DFT results

According to r2SCAN+rVV10, In(O2)F4 (C2/m) has a 46 component of the elastic stiffness tensor in Voigt notation of -6.2 GPa. According to DFT (r2SCAN), Sr2Ni3AuSb4 (P-4m2) has an absorption cross section per unit volume of a small sphere in water from 400 to 700 nm of 21 μm²/μm³ and an absorption cross section per unit volume of a small sphere in water from 700 to 1350 nm of 8.7 μm²/μm³. At the r2SCAN+rVV10 level, C18H12O6Si (#2) shows a ΔH_f of -0.30 eV/atom. According to DFT (r2SCAN), TiMnCo4 (F-43m) has a bulk modulus of 174 GPa. At the r2SCAN+rVV10 level, Cs3LiTh2Se6 (#12) shows a Cs 5p PDOS per atom integrated over occupied states of 6.0, a centroid of the occupied Cs 5p PDOS (E_VBM = 0) of -7.86 eV, a Th 6d PDOS per atom integrated over occupied states of 2.3, a Th 5f PDOS per atom integrated over occupied states of 0.6, a centroid of the occupied Th 5f PDOS (E_VBM = 0) of -0.54 eV and a Se 4p PDOS per atom integrated over occupied states of 4.8. At the DFT (r2SCAN) level, La2Au5Zn3 (#72) shows an electronic density of states N(E_F) with SO coupling of 0.47 per eV per atom. At the DFT (r2SCAN) level, Mg2TiCo5B2 (#127) shows a N(E_F) of 0.33 per eV per atom. According to DFT (r2SCAN), sodium superoxide (#61) has an O magnetic moment of 0.33 μ_B. According to DFT (r2SCAN), La2Pt4In3Ge (#115) has a N(E_F) of 0.55 per eV per atom. According to DFT (r2SCAN), RaF4 (#166) has a F–F nearest-neighbor distance of 1.61 Å and a Ra–F nearest-neighbor distance of 2.76 Å. At the r2SCAN+rVV10 level, Rb4Ca3Cl10 (#139) shows a m_e* of 0.47 m_0. At the DFT (r2SCAN) level, BaSiH6 (R-3m) shows a Si–H nearest-neighbor distance of 1.59 Å and a Ba–H nearest-neighbor distance of 2.66 Å. According to DFT (r2SCAN), Ca3Pt3In (#63) has a real part of the relative permittivity at 633 nm of -3.3 and an imaginary part of the dielectric function at 633 nm of 10. At the hybrid DFT (HSE06) level, HoErCF2 (#156) (remark: 4f levels left out) shows a calculated smallest direct gap of 2.16 eV. At the DFT (r2SCAN) level, Ca2AgAu6 (#164) shows an ε_2 at 3 eV excluding the intraband (Drude) term of 6.8 and an ε_2 at 5 eV excluding the intraband (Drude) term of 5.3. According to DFT (r2SCAN), Sc6Pd5Au (Cmmm) has an absorption cross section per unit volume of a small sphere in water from 400 to 700 nm of 31 μm²/μm³ and an absorption cross section per unit volume of a small sphere in water from 700 to 1350 nm of 6.6 μm²/μm³.